{"formula": "reduced-density amorphous InGaZnO₄ (ρ = 5.53 g cm⁻³)", "case": "Zn atom (bonded to 4 O; 3.99 Å from the defect) at an O vacancy holding one H (charge +1; as H on metal; the missing O was bonded to 2 In and 1 Ga; nearest metals In at 2.1 Å, In at 2.2 Å, Ga at 2.9 Å, Zn at 3.8 Å and Zn at 4.1 Å)", "xc": "HSE06 on r2SCAN geometries", "remark": "such values missed their lab check; a learned potential made the glass", "quadrupole coupling C_Q of ⁶⁷Zn [MHz]": -24.1}